When Ge$_{2}$Si$_{2}$C (space group R3m, rhombohedral) is calculated with GFN1-xTB (tight binding), the D(E) averaged from about 0.2 eV below to about 0.2 eV above E$_{F}$ is 0.082 states/eV per atom.

We ran r2SCAN on InAl$_{2}$AsBi$_{2}$ (space group P3m1, trigonal) and found that its D(E) averaged from about 0.2 eV below to about 0.2 eV above E$_{F}$ is 0.057 states/eV per atom.

When ordered Cs$_{1.5}$Rb$_{0.5}$Te (space group P$\bar{4}$m2, tetragonal) (+1.5% biaxial strain in the (001) plane) is calculated with r2SCAN, the strain energy E$_{s}$ is 1.465 meV/atom and the mean in-plane stress (negative in compression) is 0.268 GPa.

When Sc$_{7}$In (space group Fm$\bar{3}$m, cubic) is calculated with PBEsol (remark: without LO-TO splitting), the maximum zone-center phonon frequency (no LO-TO splitting) is 228 1/cm.

When MgY$_{2}$Rh$_{2}$ (space group Immm, orthorhombic) (at 3 GPa) is calculated with optPBE-vdW, the D(E) averaged from about 0.2 eV below to about 0.2 eV above E$_{F}$ is 0.532 states/eV per atom.

We ran PET-OMAD-S (machine-learned potential) on ScPb$_{2}$TaO$_{6}$ (space group Amm2, orthorhombic) and found that its K$_{0}$ is 118 GPa.

We ran HSE06 on Pb$_{2}$CoZnO$_{2}$Se$_{2}$ (space group P3m1, trigonal) (remark: not the ground state) and found that its formation energy from the elements is -0.94 eV/atom.

We ran HSEsol on TiAu$_{5}$ (space group Cmmm, orthorhombic) (at 20 GPa) and found that its D(E) averaged from about 0.2 eV below to about 0.2 eV above E$_{F}$ is 0.342 states/eV per atom, its spin polarization near E$_{F}$ is 8.94 % and its largest local magnetic moment (spin contribution) is 0.801 Bohr magnetons.